First-principles data

rev-vdW-DF2 predicts that Mo((CH3)3CN)2(N(CH3)2)2 adsorbed on Mo(110) precovered with 9.1 H per nm² (slab cell with a surface area of 1.75 nm²) has a shortest bond from adsorbate Mo to surface Mo of 2.66 Å, a shortest bond from adsorbate N to surface Mo of 1.96 Å, a C-C bond length within the adsorbate of 1.54 Å, a longest Mo-N bond length within the adsorbate of 2.19 Å and a longest C-N bond length within the adsorbate of 1.49 Å.